{"formula": "ThZnGe2", "sg": "I4/mmm", "xc": "DFT-r2SCAN", "volume-normalised absorption cross-section of a small spherical particle in water over 400–700 nm [μm²/μm³]": 8.7, "volume-normalised absorption cross-section of a small spherical particle in water over 700–1350 nm [μm²/μm³]": 4.5}
{"formula": "CeHf3N4 (cerium hafnium nitride)", "sg": "#166", "xc": "DFT-r2SCAN", "volume-normalised absorption cross-section of a small spherical particle in water over 400–700 nm [μm²/μm³]": 43, "volume-normalised absorption cross-section of a small spherical particle in water over 700–1350 nm [μm²/μm³]": 5.1}
{"formula": "WAlGe (tungsten aluminum germanide)", "sg": "#43", "xc": "DFT-r2SCAN", "volume-normalised absorption cross-section of a small spherical particle in water over 400–700 nm [μm²/μm³]": 7.9, "volume-normalised absorption cross-section of a small spherical particle in water over 700–1350 nm [μm²/μm³]": 2.3}
{"formula": "TiAlSi (titanium aluminum silicide)", "sg": "#63", "xc": "DFT-r2SCAN", "volume-normalised absorption cross-section of a small spherical particle in water over 400–700 nm [μm²/μm³]": 12, "volume-normalised absorption cross-section of a small spherical particle in water over 700–1350 nm [μm²/μm³]": 4.9}
{"formula": "intermetallic Ca2LaRh9", "sg": "#166", "xc": "DFT-r2SCAN", "volume-normalised absorption cross-section of a small spherical particle in water over 400–700 nm [μm²/μm³]": 13, "volume-normalised absorption cross-section of a small spherical particle in water over 700–1350 nm [μm²/μm³]": 3.4}
{"formula": "intermetallic Ru2RhGa3", "sg": "#65", "xc": "DFT-r2SCAN", "volume-normalised absorption cross-section of a small spherical particle in water over 400–700 nm [μm²/μm³]": 17, "volume-normalised absorption cross-section of a small spherical particle in water over 700–1350 nm [μm²/μm³]": 10}
{"formula": "intermetallic Ba2SrPt2", "sg": "#12", "xc": "DFT-r2SCAN", "volume-normalised absorption cross-section of a small spherical particle in water over 400–700 nm [μm²/μm³]": 18, "volume-normalised absorption cross-section of a small spherical particle in water over 700–1350 nm [μm²/μm³]": 11}
{"formula": "V4MoIr5", "sg": "P4/mmm", "xc": "DFT-r2SCAN", "volume-normalised absorption cross-section of a small spherical particle in water over 400–700 nm [μm²/μm³]": 7.4, "volume-normalised absorption cross-section of a small spherical particle in water over 700–1350 nm [μm²/μm³]": 4.0}
{"formula": "Ba2CuGa4Ge3", "sg": "P-4m2", "xc": "DFT-r2SCAN", "volume-normalised absorption cross-section of a small spherical particle in water over 400–700 nm [μm²/μm³]": 13, "volume-normalised absorption cross-section of a small spherical particle in water over 700–1350 nm [μm²/μm³]": 4.7}
{"formula": "intermetallic La6Ru2Sn", "sg": "#12", "xc": "DFT-r2SCAN", "volume-normalised absorption cross-section of a small spherical particle in water over 400–700 nm [μm²/μm³]": 14, "volume-normalised absorption cross-section of a small spherical particle in water over 700–1350 nm [μm²/μm³]": 4.8}
{"formula": "intermetallic BaAg", "sg": "#63", "xc": "DFT-r2SCAN", "volume-normalised absorption cross-section of a small spherical particle in water over 400–700 nm [μm²/μm³]": 39, "volume-normalised absorption cross-section of a small spherical particle in water over 700–1350 nm [μm²/μm³]": 8.2}
{"formula": "intermetallic Ba2Zn3InGa4", "sg": "#115", "xc": "DFT-r2SCAN", "volume-normalised absorption cross-section of a small spherical particle in water over 400–700 nm [μm²/μm³]": 14, "volume-normalised absorption cross-section of a small spherical particle in water over 700–1350 nm [μm²/μm³]": 7.1}
{"formula": "Ti3Ta4Nb4", "sg": "C2/m", "xc": "DFT-r2SCAN", "volume-normalised absorption cross-section of a small spherical particle in water over 400–700 nm [μm²/μm³]": 16, "volume-normalised absorption cross-section of a small spherical particle in water over 700–1350 nm [μm²/μm³]": 3.6}
{"formula": "intermetallic Ba3Cu2Ag4", "sg": "#12", "xc": "DFT-r2SCAN", "volume-normalised absorption cross-section of a small spherical particle in water over 400–700 nm [μm²/μm³]": 30, "volume-normalised absorption cross-section of a small spherical particle in water over 700–1350 nm [μm²/μm³]": 7.7}
{"formula": "PtSb2", "sg": "Pnnm", "xc": "DFT-r2SCAN", "volume-normalised absorption cross-section of a small spherical particle in water over 400–700 nm [μm²/μm³]": 7.9, "volume-normalised absorption cross-section of a small spherical particle in water over 700–1350 nm [μm²/μm³]": 2.4}
{"formula": "intermetallic PtAuZn6", "sg": "#166", "xc": "DFT-r2SCAN", "volume-normalised absorption cross-section of a small spherical particle in water over 400–700 nm [μm²/μm³]": 15, "volume-normalised absorption cross-section of a small spherical particle in water over 700–1350 nm [μm²/μm³]": 3.6}